DFT results

Task: estimate the TM result for the Pd-Au-Ag-In compound PdAu$_2$AgIn in P3m1, no. 156 (remark: doubtful: it includes the strain energy of another functional's geometry).
Answer: formation energy from the elements -0.07 eV atom⁻¹

Q: What does r²SCAN+rVV10 give for zirconium tungsten nitride (ZrWN) in P31m, no. 157?
A: The formation energy from the elements is -0.88 eV atom⁻¹.